r2SCAN run on CV2 (P-3m1, trigonal), O-for-C substitution, substitution level 1/9 finished: substitution energy = -2.50 eV
r2SCAN run on AlSr (Cmcm, orthorhombic) finished: lattice constant a = 10.04 Å, lattice constant b = 8.088 Å, lattice constant c = 5.888 Å
r²SCAN+SOC run on Mo3TiSi2C6 (P3m1, trigonal), Nb-for-Ti substitution, substitution level 1/4 finished: density of states within about 0.4 eV of the Fermi level = 0.433 states/eV per atom
r2SCAN run on HfMoGe (Pnma), (001) surface, 12.4 Å film finished: mean distance to the nearest neighbour = 2.625 Å, distance between the film's outermost nuclei = 10.80 Å, shortest distance between two atoms = 2.540 Å
PBEsol run on MnPSe4 (C2/m), sheet, 2 layers finished: density of states within about 0.2 eV of the Fermi level = 0.242 states/eV per atom, spin polarisation near the Fermi level = -3.63 %, largest spin moment on one atom = 2.593 μB
PBEsol run on WMoRh2Co4 (Amm2), neutral W vacancy, 32-atom cell, from the pure elements finished: formation energy = 3.73 eV
r2SCAN run on AlGa3P3Sb (R3m, rhombohedral), (11-20) surface, 9.9 Å slab finished: electron affinity = 4.26 eV
TASK run on Pt2Sn2SSe7 (P1, triclinic), neutral missing Pt atom (next to 6 Se), supercell size: 36 atoms finished: theoretical widest gap near the Fermi level = 0.784 eV, theoretical gap between filled and empty levels = 0.784 eV